Calculated properties

monoclinic K2O8Pt3 (#12) by DFT (r2SCAN) -> formation energy from the elements -0.91 eV per atom
rhombohedral silver indium selenide (#166) by r²SCAN+rVV10 -> formation energy from the elements -0.48 eV per atom; vs expt.: AgInSe2 (I-42d): formation enthalpy = -241.8 kJ/mol